{"formula": "MgPb2Se3", "sg": "P-3m1, #164", "xc": "GW (G0W0 from r²SCAN)", "calculated band gap [eV]": 0.62}
{"formula": "PdRu5Zr6", "sg": "Immm, #71", "xc": "HISS", "calculated band gap [eV]": 0.00}
{"formula": "NiCuTe", "sg": "P4/nmm", "case": "(001) surface, 5.8 Å film", "xc": "DFT (r2SCAN)", "calculated band gap [eV]": 0.00}
{"formula": "In5S7", "sg": "C2/m, #12", "xc": "hybrid DFT (HSE06)", "calculated band gap [eV]": 0.00}
{"formula": "NbRu5Ta2Ti2", "sg": "P4/mmm, #123", "xc": "DFT (r2SCAN)", "calculated band gap [eV]": 0.00}
{"formula": "Fe2InNb", "sg": "Fm-3m, #225", "case": "(110) surface plane, film 4.3 angstroms in thickness", "xc": "HISS", "calculated band gap [eV]": 0.00}
{"formula": "Co2Ag3Cu", "sg": "P3m1", "xc": "HSE12s", "calculated band gap [eV]": 0.00}
{"formula": "Al5RhRu4", "sg": "P4/mmm, #123", "xc": "DFT (r2SCAN)", "calculated band gap [eV]": 0.00}
{"formula": "InPd4Sc2Zn", "sg": "R-3m, #166", "xc": "r²SCAN+rVV10", "calculated band gap [eV]": 0.00}
{"formula": "Cu2In2SSe5Sr2", "sg": "Cm, #8", "xc": "hybrid DFT (HSE06)", "calculated band gap [eV]": 1.05}
{"formula": "TlCdBr3", "sg": "Pnma", "case": "(010) surface, 8.2 Å film", "xc": "HISS", "remark": "doubtful: a label or description may not fit the structure that was computed", "calculated band gap [eV]": 4.96}
{"formula": "CuO4Sn3", "sg": "Amm2, #38", "case": "ultrathin sheet, thickness 1 layer", "xc": "DFT (LDA)", "calculated band gap [eV]": 0.00}